## (100) orthorhombic Ga5NAs4 surface (space group Imm2), 5.8 Å film
BEEF-vdW results
VBM depth below vacuum: 5.30 eV

## K2CdGeSe4 (space group I-4), (100) surface, 11.3 Å film
r²SCAN+rVV10 results
VBM depth below vacuum: 5.67 eV

## Ni8Pt2Fe, slab cut parallel to the (100) plane, about 12 Å thick (on the ordered crystal's own axes), with Mn for the outermost Pt
AM05 results
work function φ: 3.52 eV

## (010) monoclinic Sn6Au2NiPd surface (space group P2_1/c), 6.4 Å film
r²SCAN+rVV10 results
density of states N(E) averaged over approximately EF ± 0.2 eV: 0.392 states/eV per atom

## monoclinic WCrN2 (space group Cm)
PBEsol+DMFT results
largest persistent d-electron local moment in the paramagnet: 2.372 μ_B
largest instantaneous d-shell moment m_inst: 2.804 μ_B

## (110) orthorhombic BiIn3Ag2 surface (space group Fmm2), 7.4 Å film
HSE06 results
work function φ: 3.80 eV

## monoclinic Sb4As2SeS2 (space group C2/m)
LDA results
density of states N(E) averaged over approximately EF ± 0.4 eV: 0.209 states/eV per atom

## WAl12 (space group Im-3), Zr substituting for Al, 1 in 24
PET-OMAD-S (machine-learned potential) results
substitution energy E_sub: -0.29 eV